Computed values

## Rb2Cd(SeO3)2 in R-3m, interstitial O
hybrid DFT (HSE06) results
remark: further charges may be stable
transition level (0/2-) above E_v: 4.18 eV
transition level (0/2-) below E_c: 1.27 eV

## Cd₂SnSiP₄ in I4̄, (110) slab, top layer P, then CdSn, from the bulk band edges
DFT (r2SCAN) results
CBM depth below vacuum: 3.88 eV

## PoS in P1
r²SCAN+rVV10 results
interlayer d-spacing of the bulk: 3.96 Å
shortest interlayer contact: 3.35 Å

## chalcopyrite MgSiP₂, missing Si atom, at the defect's most favorable μ limit
r²SCAN with HSE06 band edges results
defect formation enthalpy with the Fermi energy at midgap: 2.66 eV